DFT results

compound	space group	system	method	remark	result
lithium uranium oxide (Li4UO5)	I4/m	electrons as charge carriers	HSE06 with spin–orbit coupling	The electrons are so heavy that they may hop rather than move in bands, which the calculation assumes	Seebeck coefficient at 300 K (doping 1e+18 per cm³) -834 μV/K; Seebeck coefficient at 300 K (doping 1e+19 per cm³) -635 μV/K; Seebeck coefficient at 300 K (doping 1e+20 per cm³) -437 μV/K; Seebeck coefficient at 300 K (doping 1e+21 per cm³) -235 μV/K
BaSrCaSeO6	F-43m	electrons	HSE06 with spin–orbit coupling	-	Seebeck coefficient at 300 K (doping 1e+18 per cm³) -405 μV/K; Seebeck coefficient at 300 K (doping 1e+19 per cm³) -214 μV/K; Seebeck coefficient at 300 K (doping 1e+20 per cm³) -70 μV/K; Seebeck coefficient at 300 K (doping 1e+21 per cm³) -43 μV/K
DyAsO4	I41/amd	electrons	r2SCAN with spin–orbit coupling	-	Seebeck coefficient at 300 K (doping 1e+18 per cm³) -393 μV/K; Seebeck coefficient at 300 K (doping 1e+19 per cm³) -204 μV/K; Seebeck coefficient at 300 K (doping 1e+20 per cm³) -64 μV/K
layered perovskite MgK2F4	-	electrons as charge carriers	r2SCAN with spin–orbit coupling	-	Seebeck coefficient at 300 K (doping 1e+18 per cm³) -422 μV/K; Seebeck coefficient at 300 K (doping 1e+19 per cm³) -229 μV/K; Seebeck coefficient at 300 K (doping 1e+20 per cm³) -77 μV/K
Sb4O5Cl2	P2_1/c	holes in the valence band	HSE06 with spin–orbit coupling	-	Seebeck coefficient at 300 K (doping 1e+18 per cm³) 419 μV/K; Seebeck coefficient at 300 K (doping 1e+19 per cm³) 227 μV/K; Seebeck coefficient at 300 K (doping 1e+20 per cm³) 80 μV/K; Seebeck coefficient at 300 K (doping 1e+21 per cm³) 51 μV/K
gold tin arsenide (AuSnAs)	C2	electrons as charge carriers	r2SCAN with spin–orbit coupling	The undoped crystal's own electrons and holes change the coefficient by 10 μV/K or more up to 10¹⁹ per cm³ at 300 K, up to 10²⁰ at 600 K and up to 10²⁰ at 900 K, and the second set's often at heavier doping and lower temperature too. Those values hang on the gap, and on giving electrons and holes the same relaxation time. r2SCAN usually makes a gap too narrow. HSE06 gives these bands a gap of 0.14 eV	Seebeck coefficient at 300 K (doping 1e+18 per cm³) -90 μV/K; Seebeck coefficient at 300 K (doping 1e+19 per cm³) -200 μV/K; Seebeck coefficient at 300 K (doping 1e+20 per cm³) -123 μV/K; Seebeck coefficient at 300 K (doping 1e+21 per cm³) -41 μV/K
Rb2NaHoF6	I4/m	holes	DFT-HSE06	The holes are so heavy that they may hop rather than move in bands, which the calculation assumes	Seebeck coefficient at 300 K (doping 1e+18 per cm³) 838 μV/K; Seebeck coefficient at 300 K (doping 1e+19 per cm³) 640 μV/K; Seebeck coefficient at 300 K (doping 1e+20 per cm³) 441 μV/K; Seebeck coefficient at 300 K (doping 1e+21 per cm³) 241 μV/K
ordered Hg0.25Cd0.75Se	P-43m	electrons as charge carriers	HSE06 with spin–orbit coupling	-	Seebeck coefficient at 300 K (doping 1e+18 per cm³) -187 μV/K; Seebeck coefficient at 300 K (doping 1e+19 per cm³) -60 μV/K
α-NaFeO2-type HfSrN2	-	holes in the valence band	HSE06 with spin–orbit coupling	-	Seebeck coefficient at 300 K (doping 1e+18 per cm³) 404 μV/K; Seebeck coefficient at 300 K (doping 1e+19 per cm³) 218 μV/K; Seebeck coefficient at 300 K (doping 1e+20 per cm³) 100 μV/K; Seebeck coefficient at 300 K (doping 1e+21 per cm³) 41 μV/K
β-Ag2Te	P21/c	electrons	r2SCAN with spin–orbit coupling	The undoped crystal's own electrons and holes change the coefficient by 10 μV/K or more up to 10¹⁹ per cm³ at 300 K, up to 10¹⁹ at 600 K and up to 10²⁰ at 900 K, and the second set's often at heavier doping and lower temperature too. Those values, of which some even have their sign reversed, hang on the overlap, and on giving electrons and holes the same relaxation time. r2SCAN can close a real gap. HSE06 gives these bands a gap of 0.03 eV	Seebeck coefficient at 300 K (doping 1e+18 per cm³) -2 μV/K; Seebeck coefficient at 300 K (doping 1e+19 per cm³) -32 μV/K; Seebeck coefficient at 300 K (doping 1e+20 per cm³) -23 μV/K
Sr2GaSbO6	Fm-3m	electrons	HSE06 with spin–orbit coupling	-	Seebeck coefficient at 300 K (doping 1e+18 per cm³) -309 μV/K; Seebeck coefficient at 300 K (doping 1e+19 per cm³) -132 μV/K; Seebeck coefficient at 300 K (doping 1e+20 per cm³) -34 μV/K
Y3AsO7	Cmcm	holes in the valence band	r2SCAN with spin–orbit coupling	-	Seebeck coefficient at 300 K (doping 1e+18 per cm³) 566 μV/K; Seebeck coefficient at 300 K (doping 1e+19 per cm³) 369 μV/K; Seebeck coefficient at 300 K (doping 1e+20 per cm³) 183 μV/K; Seebeck coefficient at 300 K (doping 1e+21 per cm³) 56 μV/K
lithium lanthanum germanide (LiLaGe2)	Pnma	electrons as charge carriers	r2SCAN with spin–orbit coupling	The undoped crystal's own electrons and holes change the coefficient by 10 μV/K or more up to 10²¹ per cm³ at 300 K, up to 10²¹ at 600 K and up to 10²¹ at 900 K, and the second set's often at heavier doping and lower temperature too. Those values, of which some even have their sign reversed, hang on the overlap, and on giving electrons and holes the same relaxation time. r2SCAN can close a real gap. HSE06 gives these bands no gap	Seebeck coefficient at 300 K (doping 1e+18 per cm³) 5 μV/K; Seebeck coefficient at 300 K (doping 1e+19 per cm³) 5 μV/K; Seebeck coefficient at 300 K (doping 1e+20 per cm³) 5 μV/K; Seebeck coefficient at 300 K (doping 1e+21 per cm³) 0 μV/K
ZnBaTe2O7	Ama2	electrons as charge carriers	r2SCAN with spin–orbit coupling	-	Seebeck coefficient at 300 K (doping 1e+18 per cm³) -611 μV/K; Seebeck coefficient at 300 K (doping 1e+19 per cm³) -413 μV/K; Seebeck coefficient at 300 K (doping 1e+20 per cm³) -214 μV/K; Seebeck coefficient at 300 K (doping 1e+21 per cm³) -37 μV/K
SnB2O3F2	P31m	holes in the valence band	HSE06 with spin–orbit coupling	-	Seebeck coefficient at 300 K (doping 1e+18 per cm³) 633 μV/K; Seebeck coefficient at 300 K (doping 1e+19 per cm³) 436 μV/K; Seebeck coefficient at 300 K (doping 1e+20 per cm³) 246 μV/K; Seebeck coefficient at 300 K (doping 1e+21 per cm³) 102 μV/K
α-ZrI2	-	electrons as charge carriers	HSE06 with spin–orbit coupling	-	Seebeck coefficient at 300 K (doping 1e+18 per cm³) -632 μV/K; Seebeck coefficient at 300 K (doping 1e+19 per cm³) -435 μV/K; Seebeck coefficient at 300 K (doping 1e+20 per cm³) -244 μV/K; Seebeck coefficient at 300 K (doping 1e+21 per cm³) -86 μV/K